Task: estimate the r2SCAN+D3(BJ) result for InBP₂ (P3m1, no. 156) (on the lattice of GaBP2).
Answer: density of states within about 0.2 eV of the Fermi level 0.135 states/eV per atom

Task: estimate the WC result for TiAg (Pm-3m, no. 221).
Answer: density of states within about 0.2 eV of the Fermi level 0.859 states/eV per atom, mean Fermi velocity 2.967 10⁵ m/s, spin polarisation near the Fermi level 2.99 %, shear modulus (Hill average) 34.10 GPa, Young's modulus (Hill average) 94.20 GPa and elastic constant C11 144.0 GPa

Task: estimate the PBE+D3(BJ) result for Li₂MgSb (P4/mmm, no. 123) (on the lattice of Li2MgBi).
Answer: density of states within about 0.2 eV of the Fermi level 0.224 states/eV per atom and mean Fermi velocity 8.040 10⁵ m/s

Q: What does r²SCAN give for B2 TiRu (Pm-3m, no. 221) (-0.8% biaxial strain in the (001) plane)?
A: The density of states within about 0.2 eV of the Fermi level is 0.225 states/eV per atom, the mean Fermi velocity is 7.550 10⁵ m/s, the energy relative to the unstrained cell is 3.485 meV/atom and the mean in-plane stress, positive in tension is -4.189 GPa.

Task: estimate the PBEsol result for GdPt₃ (Pm-3m, no. 221) (on the lattice of GdIr3).
Answer: density of states within about 0.2 eV of the Fermi level 0.625 states/eV per atom, mean Fermi velocity 4.365 10⁵ m/s, spin polarisation near the Fermi level -3.16 % and largest spin moment on one atom 6.780 μB

Q: What does r²SCAN give for PtCo₃Si₄ (R3, no. 146)?
A: The density of states within about 0.2 eV of the Fermi level is 0.413 states/eV per atom.

Q: What does vdW-DF give for ordered Sn₀.₂₅Ge₀.₇₅Te (Pm, no. 6) (-1% biaxial strain in the (001) plane) (remark: doubtful)?
A: The density of states within about 0.2 eV of the Fermi level is 0.034 states/eV per atom.

Task: estimate the PBE result for rock-salt LaS (Fm-3m).
Answer: density of states within about 0.2 eV of the Fermi level 0.623 states/eV per atom, mean Fermi velocity 6.375 10⁵ m/s, shear modulus (Hill average) 40.73 GPa, Young's modulus (Hill average) 104.5 GPa, elastic constant C11 191.8 GPa and elastic constant C12 24.23 GPa

Task: estimate the LDA result for NbTaCSi (R3m).
Answer: density of states within about 0.2 eV of the Fermi level 0.655 states/eV per atom and mean Fermi velocity 5.074 10⁵ m/s

Q: What does LAK give for Ba₂BiNbO₆ (P4/mmm, no. 123) (at 3 GPa)?
A: The density of states within about 0.2 eV of the Fermi level is 0.122 states/eV per atom.

Task: estimate the LDA result for Pb₂TaSnO₆ (P4/mmm, no. 123) (on the lattice of Ca2TaSnO6).
Answer: density of states within about 0.2 eV of the Fermi level 0.419 states/eV per atom

Task: estimate the PBEsol result for SrTaP₂Br (Ima2, no. 46) (on the lattice of SrTaP2Cl).
Answer: density of states within about 0.2 eV of the Fermi level 0.203 states/eV per atom

Task: estimate the AM05+SOC result for In₂S₂Te (I4/mmm, no. 139).
Answer: density of states within about 0.2 eV of the Fermi level 0.758 states/eV per atom

Task: estimate the revTPSS result for rocksalt InN.
Answer: density of states within about 0.2 eV of the Fermi level 0.050 states/eV per atom

Task: estimate the PBEsol result for IrPtGe₂ (Pmc2₁, no. 26) (-1.2% biaxial strain in the (010) plane).
Answer: density of states within about 0.2 eV of the Fermi level 0.162 states/eV per atom

Task: estimate the PBE result for CoAl₂Ni (Cm, no. 8).
Answer: density of states within about 0.2 eV of the Fermi level 0.512 states/eV per atom and mean Fermi velocity 3.345 10⁵ m/s

Q: What does rev-vdW-DF2 give for 1T-FeCl2 (P-3m1)?
A: The density of states within about 0.2 eV of the Fermi level is 0.806 states/eV per atom, the mean Fermi velocity is 1.482 10⁵ m/s, the spin polarisation near the Fermi level is -100 % and the largest spin moment on one atom is 3.498 μB.
In experiments on FeCl2 (hexagonal, R-3m), the ordered moment is 4.4 μB (for Fe, neutron diffraction).

Q: What does rev-vdW-DF2 give for IrRhPt₆ (P-6m2, no. 187) (-3.6% biaxial strain in the (0001) plane, other dimensions held)?
A: The density of states within about 0.2 eV of the Fermi level is 1.540 states/eV per atom.

Task: estimate the PW91 result for MoReS₂Se₂ (P3m1, no. 156).
Answer: density of states within about 0.2 eV of the Fermi level 0.481 states/eV per atom

Q: What does PBEsol give for Nb₂WCN₂ (I4mm, no. 107)?
A: The density of states within about 0.2 eV of the Fermi level is 0.518 states/eV per atom.

Q: What does PBE+D3 give for CuGaO₂ (P3m1, no. 156) (at 2 GPa) (remark: doubtful: the average over energy may be far from the value at the Fermi level itself, and can even change the other way)?
A: The density of states within about 0.2 eV of the Fermi level is 0.408 states/eV per atom.

Q: What does PW91 give for ordered Si₀.₅Ge₀.₂₅Sn₀.₂₅ (Pmma, no. 51) (+1.6% uniaxial strain along [100])?
A: The density of states within about 0.2 eV of the Fermi level is 0.093 states/eV per atom.

Q: What does r²SCAN give for Cr₂VWMn₄ (R-3m, no. 166)?
A: The density of states within about 0.2 eV of the Fermi level is 1.136 states/eV per atom.

Task: estimate the PBEsol result for TaNbCN (R3m, no. 160) (+6.75% shear strain between [1-100] and [0001]).
Answer: density of states within about 0.2 eV of the Fermi level 0.301 states/eV per atom and mean Fermi velocity 7.473 10⁵ m/s